We ran MACE-MPA-0 (machine-learned potential) on the (100) surface of SnGeO4 (Pmn21) (9.3 Å film) and found that its surface energy per unit area is 1.48 J m⁻². When a (001) slab of lautite (CuAsS) (8.0 Å thin film) is calculated with DFT-r2SCAN, the surface energy per unit area is 1.07 J m⁻².